Computed values

* AlN, Hf_{Al}-Li_{Al} complex, charge +1, spin 1, about Cs symmetry, nucleus: N with 3 Al at 1.89 to 1.91 Å and 1 Li at 2.14 Å, with the most spin, mean of 2 alike: r2SCAN on HSE06 geometries (remark: in a test radical the isotropic part was over 25% off the all-electron value) ¹⁴N isotropic hyperfine coupling constant 20.5 MHz, axial part b of the ¹⁴N hyperfine interaction (A∥ = a_iso + 2b) 17.0 MHz